- alpha-PbO2-type titanium(IV) oxide: r2SCAN net magnetic moment μ 0.00 Bohr magnetons per atom
- orthorhombic Sc$_{3}$Pt$_{2}$In$_{3}$ (space group Cmcm): r2SCAN net magnetic moment μ 0.00 Bohr magnetons per atom
- rhombohedral Nd$_{5}$Th$_{3}$P$_{8}$ (space group R$\bar{3}$m): r²SCAN+rVV10 (remark: 4f moments left out) net magnetic moment μ 0.00 Bohr magnetons per atom
- skutterudite SrRu$_{4}$Sb$_{12}$: r2SCAN net magnetic moment μ 0.00 Bohr magnetons per atom
- tetragonal MnPd$_{4}$Au$_{3}$ (space group I4/mmm): r2SCAN (remark: the magnetic order is undecided) net magnetic moment μ 0.59 Bohr magnetons per atom
- tetragonal ordered Cd$_{0.2}$Zn$_{0.8}$Se (space group I$\bar{4}$m2): HSE06 net magnetic moment μ 0.00 Bohr magnetons per atom
- cubic Sc$_{4}$Zn$_{3}$Ga (space group Im$\bar{3}$m): r2SCAN net magnetic moment μ 0.00 Bohr magnetons per atom
- Y2TiN3 (space group I4/mmm): r2SCAN net magnetic moment μ 0.00 Bohr magnetons per atom
- orthorhombic TaCoSi (space group Pnma): r2SCAN net magnetic moment μ 0.00 Bohr magnetons per atom
- orthorhombic Mg$_{2}$ZnSeS$_{2}$ (space group Cmc2$_{1}$): r2SCAN net magnetic moment μ 0.00 Bohr magnetons per atom
- Ca4Fe9O17 (space group P1): r²SCAN+U (remark: the magnetic order is undecided) net magnetic moment μ 0.00 Bohr magnetons per atom
- cubic ordered InAs$_{0.25}$P$_{0.75}$ (space group P$\bar{4}$3m): r²SCAN+rVV10 net magnetic moment μ 0.00 Bohr magnetons per atom
- hexagonal Y$_{4}$GeN$_{3}$ (space group P6$_{3}$/mmc): r2SCAN net magnetic moment μ 0.00 Bohr magnetons per atom
- sinnerite (Cu$_{6}$As$_{4}$S$_{9}$): r²SCAN+rVV10 net magnetic moment μ 0.00 Bohr magnetons per atom
- Ba3Si2As4 (space group C2/c): HSE06 net magnetic moment μ 0.00 Bohr magnetons per atom
- tetragonal Cu$_{2}$MgGeSe$_{4}$ (space group I$\bar{4}$2m): r2SCAN net magnetic moment μ 0.00 Bohr magnetons per atom